| crystal | case | method | remark | (+1/0) charge transition level above the VBM of 4H-SiC [eV] | +1/0 transition level below the CBM of 4H-SiC [eV] | (+1/0) charge transition level above the a-SiO2 VBM [eV] | (+1/0) charge transition level below the CBM of amorphous SiO2 [eV] | (0/-1) charge transition level above the VBM of 4H-SiC [eV] | 0/-1 transition level below the CBM of 4H-SiC [eV] |
|---|---|---|---|---|---|---|---|---|---|
| C dangling bond (backed by three Si, a C adatom on the hollow site) near the interface of SiO2 on the polar faces of 4H-SiC (model 4) | 0.4 Å into a-SiO2 from interface 1, SiO2/4H-SiC(0001) (Si face) | DFT-HSE06 | one site in one model; this method missed its lab check | 0.17 | 2.97 | 2.69 | 4.78 | 2.10 | 1.04 |